CCSD(T)//ωB97X-D3(BJ) run on the gas-phase dissociative ionization e⁻ + BF(OH2) → BF + H2O⁺ + 2 e⁻ (remark: not checked against measurements; the neutral has a lower form) finished: Eth (thermochemical, 0 K) = 12.57 eV
r2SCAN with HSE06 band edges + a polaron self-interaction correction run on polar orthorhombic zirconium oxide, point defect Ba_Zr, at the chemical-potential limit giving the lowest formation energy, Δμ(Ba) = -5.69 eV, Δμ(Zr) = -8.99 eV (elemental references) (remark: not converged with the cell's size; not checked against measurements) finished: E_form at the VBM (q = -1) = 6.53 eV
rev-vdW-DF2 run on BBr3(ads) on Mo(111) (remark: this method missed its lab check; some starts fell apart, so it may be short-lived) finished: E_ads (negative if bound) = -3.04 eV, formation energy relative to HBr(g), BH3(g) and H2(g) = -5.13 eV
r2SCAN-D4//ωB97X-D3(BJ) run on gas-phase dissociative electron attachment e⁻ + GeMe3(vinyl) → GeMe2(vinyl) + CH3⁻ (remark: not checked against measurements) finished: Eth (thermochemical, 0 K) = 3.21 eV
LAK run on triclinic BiPd2O4 (space group P-1, triclinic), r2SCAN-relaxed structure, a < b < c (remark: it has a gap, or nearly one, in some functional, so may be no metal) finished: mean Fermi velocity vF = 1.49 ×10⁵ m/s
LAK on r2SCAN geometries run on amorphous InGaZnO4 with a low mass density of 4.75 g cm⁻³, Zn atom (bonded to 3 O; to 4 O without the defect; 2.95 Å from the defect) at an O vacancy holding two H (charge 0; as two H on metals; the missing O was bonded to 1 In and 3 Zn; nearest metals Zn at 1.9 Å, In at 2.0 Å, Zn at 2.1 Å, Zn at 2.9 Å and Zn at 3.1 Å) (remark: such values missed their lab check; a learned potential made the glass) finished: nuclear quadrupole coupling constant C_Q of ⁶⁷Zn = 46.8 MHz
rev-vdW-DF2 run on reaction Ti(Cp)* → Ti(cyclo[CCHCHCHCH])* + H* on Al-terminated γ-TiAl(110) (remark: this method puts whole depositions too far uphill) finished: reaction energy for separately adsorbed reactants and products = 0.28 eV
DFT (r2SCAN) run on sinoite (disilicon dinitride oxide), point defect B_N finished: distance between B and its nearest neighbor O in the +4 charge state = 1.42 Å, distance of the B atom from the lattice site, charge +4 = 1.73 Å, distance between B and its nearest neighbor N in the +3 charge state = 1.39 Å, distance of the B atom from the lattice site, charge +3 = 0.66 Å, distance between B and its nearest neighbor N in the +2 charge state = 1.46 Å, distance of the B atom from the lattice site, charge +2 = 0.53 Å